Simulation summary

compound	symmetry	case	theory	remark	quadrupole coupling eQVzz/h of ⁹⁹Tc [MHz]
β-Si3N4	P63/m	Tc on Si's site, charge -2, spin 1/2, about C1 symmetry, nucleus: Tc with 5 N at 1.96 to 2.45 Å, part of the defect and with the most spin	DD-PBE0 on HSE06 geometries	not checked against measurements	47.8
OZn	-	Tc atom occupying a Zn lattice site, charge +2, spin 1/2, about Cs symmetry, nucleus: Tc with 5 O at 1.84 to 2.15 Å, part of the defect and with the most spin	PBEsol on HSE06 geometries	not checked against measurements; the ground state is unsure; the sign means little, as η is near 1	62.5
bixbyite In2O3	Ia-3	Tc_In, charge +3, spin 1/2, on the In site with 6 O at a mean 2.19 Å, about C2 symmetry, nucleus: Tc with 6 O at 1.78 to 2.18 Å, part of the defect and with the most spin	r2SCAN on HSE06 geometries	not checked against measurements	-14.7